Simulation summary

monoclinic hafnium dioxide, C replacing O adjacent to C replacing O (C_O–C_O), charge +1, spin 1/2, on the O site with 3 Hf at a mean 2.08 Å and the O site with 3 Hf at a mean 2.08 Å, about C1 symmetry, nucleus: Hf with 6 O at 2.05 to 2.21 Å and 1 C at 2.36 Å, 2.36 Å from the atom with the most spin by DD-PBE0 on HSE06 geometries (remark: hardly checked against measurements for such a metal; the orbital term is left out, and may be large; the isotropic part lacks core polarization) => ¹⁷⁷Hf isotropic hyperfine parameter a_iso -9.99 MHz, ¹⁷⁷Hf anisotropic hyperfine parameter b (A∥ = a + 2b) 2.11 MHz